Simulation summary

crystal, space group, system, method, remark, result
LiNa2O4Sb, P-6m2, -, PBE, doubtful: it includes the strain energy of another functional's geometry, E_f -1.32 eV atom⁻¹
Hf3O8Ti, Fmm2, "Zr substituting for Hf (4-fold site), on 1 of 6 sublattice sites", PBEsol, -, lattice parameter along the a axis 7.072 Å; b 7.046 Å; c-axis length 10.31 Å; average nearest-neighbor distance at the 4-coordinate dopant site 2.050 Å; atomic volume change ΔΩ/Ω_0 0.417 %